According to PBEsol on r2SCAN+rVV10 geometries, a free-standing (001) film of 6 cation layers cut from non-polar orthorhombic (Pbcn) ZrO2 (indexed on a 5.0 × 5.6 × 5.2 Å cell, with 2 H2O taken up on each face per 28 Å² cell) (remark: not checked against measurements) has an E(parent bulk) − E(monoclinic P21/c bulk) of 159.5 meV per cation.
According to LDA on r2SCAN+rVV10 geometries, a freestanding Hf₀.₅Zr₀.₅O₂ membrane with (101) faces and 5 cation layers, derived from the tetragonal P42/nmc polymorph (indexed using lattice parameters 3.6, 3.6 and 5.2 Å, alternating planes of hafnium and zirconium, uptake of 3 HCl per 45 Å² cell on each face) (remark: not checked against measurements) has an E(parent bulk) − E(monoclinic P21/c bulk) of 84.7 meV per cation.
At the PBEsol on r2SCAN+rVV10 geometries level, a free-standing (101)-oriented film of polar orthorhombic HfO₂ (Pmn21, 4 cation layers thick) (hkl for a 3.4 × 5.1 × 3.8 Å cell, adsorbate-free, P+ and P− faces assigned as cut) (remark: not checked against measurements) shows an E(parent bulk) − E(monoclinic P21/c bulk) of 115.1 meV per cation.